Simulation summary

SrGeS₃ in R32 | MACE-MPA-0 (machine-learned potential) | shear modulus (VRH average): 7.46 GPa | modulus of elasticity (Hill average): 21.37 GPa | stiffness matrix element C11: 65.12 GPa | stiffness matrix element C12: 61.09 GPa | stiffness matrix element C13: 38.98 GPa | stiffness matrix element C33: 67.16 GPa
rhombohedral dibismuth triselenide | r2SCAN+rVV10 | frequency of the lowest Γ-point optical mode (negative values denote imaginary frequencies): 40.25 cm-1